crystal, symmetry, functional, ΔE_f [eV/atom], measured
Zn₂TiHf, "P4mm, no. 99", DFT (LDA), -0.2, -
Cd₂GeO₄, "C2/m, no. 12", r2SCAN+rVV10, -1.5, -
BiZn₂Pb₂SbF₂, "P4mm, no. 99", DFT-HSE06, -0.8, -
Sn₄S₂SeTe, "Cm, no. 8", DFT-PBEsol, -0.4, -
RuHf₂Si₂, "Immm, no. 71", DFT-HSE06, -1.0, -
Sc2AsSe, P4/mmm, DFT-HSE06, -1.7, -
Zn₂Sr₃Ba₃, "Immm, no. 71", r2SCAN+SOC, -0.1, -
SnZnP₂, "R3m, no. 160", PET-MAD-S 1.6 (machine-learned potential), -0.2, SnZnP2 (I-42d): formation enthalpy -86.6 kJ/mol